Simulation summary

Formula & Symmetry & Case & Theory & ¹³C hyperfine tensor eigenvalue with the smallest absolute value [MHz] & Middle principal component of the carbon-13 HFC tensor (ordered by magnitude) [MHz] & Principal ¹³C hyperfine coupling constant of largest magnitude [MHz] & Core-polarization correction to the ¹³C Fermi-contact hyperfine coupling [MHz] \\
\hline
cubic C & Fd$\bar{3}$m & Si–vacancy pair, charge -1, spin 1/2, about C2h symmetry, nucleus: C with 4 C at 1.53 to 1.55 Å, 2.46 Å from the atom with the most spin, mean of 4 alike & DFT-HSE06 & 5.83 & 5.96 & 12.2 & -2.13 \\
4H-SiC & - & complex formed by Be at the Si position and vanadium at the Si position, 4H polytype, charge 0, spin 1/2, on the hexagonal site of Si and the quasi-cubic site of Si, about C1 symmetry, nucleus: C with 3 Si at 1.86 Å, with the most spin & DFT-HSE06 & 16.5 & 16.6 & 168 & -57.8 \\